Computed values

Calculations on the C2TaW(11-20) surface in P-6m2, No. 187 (film 4.4 angstroms in thickness) with HSEsol (remark: doubtful: it includes the strain energy of another functional's geometry) yield a surface formation energy of 3.71 J m⁻².
Calculations on neutral Li in an interstitial position in Ca3CuO6Rh in C2/c, No. 15 (supercell of 44 atoms) with DFT (PBEsol) yield a calculated HOMO-LUMO gap of 0.000 eV.
With HSE06 hybrid DFT, we obtain for a Sb-on-Te substitution (site 6 of 6) in Cd5STe6Zn2 in P1, No. 1 (substituted fraction x = 1/12) a calculated largest energy gap near the Fermi level of 1.347 eV and a calculated HOMO-LUMO gap of 0.000 eV.
Calculations on Ge4HfTi3 in Pmmm, No. 47 with r2SCAN meta-GGA yield a density of states within about 0.4 eV of the Fermi energy of 0.479 states/eV per atom.